- zincblende Ge0.5Si0.5, substitutional Ga on the Si site, ordered model, q = -1: r2SCAN + T-matrix (remark: not checked against measurements; the real, disordered material conducts heat much less well) phonon-scattering resonance frequency f_res 2.4 THz
- amorphous InGaZnO4 quenched at 270 K/ps, O atom (bonded to 1 In, 1 Ga and 1 Zn; to 1 In, 1 Ga and 2 Zn without the defect; 2.71 Å from the defect) at an O vacancy (charge +2; the missing O was bonded to 3 In and 1 Ga; nearest metals In at 2.0 Å, In at 2.2 Å, Ga at 2.8 Å, In at 2.8 Å and In at 3.5 Å): r2SCAN (remark: not checked against measurements; a learned potential made the glass; the structure isn't a minimum in HSE06; includes a lasting rearrangement of the glass; without the cell's charged background, about 0.2 eV higher per unit of positive charge; with the core hole its sign may differ) initial-state ΔBE(O 1s) vs. the O mean in the defect-free film -0.20 eV, initial-state O 1s core-level shift (CLS) from the same atom's binding energy in the pristine structure -0.44 eV
- MgSiO3 in the amorphous state, reaction Si-O + NH3 → Si-NH2 + H-O of one molecule with one Si-O bond, for one 1.65 Å Si–O bond chosen for a low-energy transition state, attacked Si bonded to 4 O, leaving O bonded to 1 Si and 2 Mg at 93° and 113° to that bond: PBE0-D3(BJ) on r2SCAN+rVV10 geometries (remark: not checked against measurements; a learned potential made the glass; other bonds change too; the search is unsure in glasses with a metal) pre-reactive complex energy relative to the separated reactants (free molecule and empty glass) -1.05 eV
- atomic F adsorbed on bare TiN(111), ending in Ti, 1.08 adsorbates per nm²: RPBE (remark: the slab's magnetism is unchecked) min. d(F–Ti), adsorbate F to surface Ti 2.18 Å
- NiAl (Pm-3m), Co on Al's site, rich limits set by the pure elements or spontaneous vacancies, ignoring other compounds: r2SCAN (remark: not checked against measurements) defect formation energy of dissolved Co, Ni-rich chemical potentials, bulk Co reference 0.18 eV, defect formation energy of dissolved Co, Al-rich chemical potentials, bulk Co reference 1.23 eV
- gas-phase ion-pair formation e⁻ + InMe3(CO) → InMe3⁻ + CO⁺ + e⁻: PBE0-D3(BJ)//ωB97X-D3(BJ) (remark: not checked against measurements) thermodynamic energy threshold E_thr at 0 K 13.92 eV
- uncovered W(110) compared with a SiOCH surrogate, methylated amorphous SiO2 carrying 2.8 Si-bound CH3 and 1.4 OH per nm², initial uptake of bis(ethylcyclopentadienyl)ruthenium after the inhibitor 3-hexyne (100 Pa; a full layer wherever it stays), 10 Pa precursor partial pressure: transition-state theory on optB88-vdW//r2SCAN+rVV10 (no better than guessing on published processes) (remark: r2SCAN+rVV10 missed its lab check on sticking probabilities; first steps on ideal surfaces, not a film's selectivity; one patch of a glass that a learned potential made; the limits are for a further step that takes 1 s or no time; the slab may have a lower form; this approach missed its lab check on selectivity; uptake on SiOCH may be too high; uptake on W(110) is rough) lower estimate of log10 of the relative uptake rate, W(110) vs. SiOCH, at T = 150 °C -3.4, upper estimate of log10 of the uptake rate on W(110) relative to SiOCH at 150 °C 0.3
- a bilayer of α-In2Se3-type Ga2Se3 (fourfold side down) on α-In2Se3-type Ga2Se3 (fourfold side up) sliding from AcBbA BaAcB to AcBbA CbBaC stacking, sites lettered from the bottom, anions in capitals: LDA (remark: not checked against measurements; the LDA lacks long-range dispersion) interlayer binding energy (in AcBbA CbBaC stacking) 9.32 meV/Å²
- MgO, substitutional Cr on the Mg site, global-minimum configuration found for each charge state: r2SCAN (remark: not checked against measurements) (+/2+) level relative to the valence band maximum 0.18 eV, pressure coefficient of the energy separation from the VBM up to the (+2/+1) level -12 meV/GPa, pressure dependence of the (+2/+1) level depth below EC, d(EC − ET)/dP 73 meV/GPa
- C adatom on free-standing monolayer InSe: r2SCAN+rVV10 (remark: the same atoms are lower as another defect; not checked against measurements) binding energy of the free neutral atom to the sheet (positive if bound) 2.00 eV
- ScAg2 (I4/mmm): PBEsol + Boltzmann transport with electron-phonon scattering (remark: the same calculation in r2SCAN missed its lab check) electrical resistivity due to phonon scattering at 295 K, current along a 8.77 uOhm cm, electrical resistivity due to phonon scattering at 295 K, current along c 9.51 uOhm cm, 295 K lattice-scattering resistivity ρph (harmonic mean over the three principal axes) 9.00 uOhm cm, carrier mean free path of the electrons at 295 K, as the ρλ product over the electron-phonon resistivity 17.7 nm
- CuHfSi2 (P4/nmm, No. 129), r2SCAN-optimized geometry: r2SCAN + spin-orbit coupling + Boltzmann transport with a constant mean free path (remark: the same calculation in r2SCAN missed its lab check) apparent carrier conc. n_Hall at 295 K (from magnitude of avg. RH) 1.35 ×10²² cm⁻³, 295 K Hall mobility per nm of MFP 3.09 cm²/Vs
- native oxide of tungsten, modeled as amorphous WO3 with 4.1 OH per nm², bis(ethylcyclopentadienyl)ruthenium adsorbed on a full inhibitor layer of (dimethylamino)trimethylsilane (bound by SiMe3(NMe2) + H* → SiC3H9* + C2H7N; 2.7 per nm²), less one molecule per cell,, at a gas pressure of 10 Pa, in a 1.46 nm² simulation cell: transition-state theory on r2SCAN+rVV10 (remark: not checked against measurements; one patch of a glass that a learned potential made; with estimated vibrations) log10 of the equilibrium fractional coverage by the intact molecule at 250 °C, ignoring reactions -6.6
- a-GaZnO (Ga:Zn = 1:1), O atom (neighbours Ga at 1.82 Å (which has 3 O), Ga at 1.89 Å (4 O), Zn at 1.93 Å (3 O); 2.92 Å from the defect) at an O vacancy (charge +2; the missing O was bonded to 2 Ga and 2 Zn; nearest metals Ga at 2.5 Å, Zn at 2.6 Å, Zn at 3.0 Å, Ga at 3.1 Å and Zn at 3.1 Å): r2SCAN (remark: such values missed their lab check; a learned potential made the glass) ¹⁷O QCC (C_Q) 6.68 MHz, electric-field-gradient (EFG) asymmetry η 0.13
- process SeO2Br2(g) + e⁻ → SeO2Br⁺(g, rearranged) + Br(g) + 2e⁻: r2SCAN-D4//ωB97X-D3(BJ) (remark: not checked against measurements) thermodynamic energy threshold E_thr at 0 K 10.72 eV
- (100) HfF4 surface, reaction Hf* + F* + HCl(g) → HfCl* + HF(g) at a top Hf atom (originally bonded to 6 F), 1.52 nm² surface cell: r2SCAN+rVV10 (remark: not checked against measurements) reaction energy of the ligand's uptake 0.24 eV